{"compound": "InGaZnO4 in the amorphous phase", "system": "H atom (neighbours Zn at 1.78 Å (which has 4 O); nearest O at 2.42 and 2.59 Å) with the most spin in its sphere at interstitial H (charge 0; as H on metal; nearest metals Zn at 1.8 Å, Zn at 2.7 Å, Ga at 3.0 Å, Ga at 3.3 Å and Ga at 3.3 Å)", "method": "r2SCAN", "remark": "a learned potential made the glass; this form is never the stable one in HSE06", "¹H isotropic hyperfine coupling constant [MHz]": 1113, "principal value of A(¹H) with the smallest magnitude [MHz]": 1111, "principal ¹H hyperfine coupling constant of intermediate magnitude [MHz]": 1113, "¹H hyperfine interaction along the principal axis of strongest coupling [MHz]": 1115}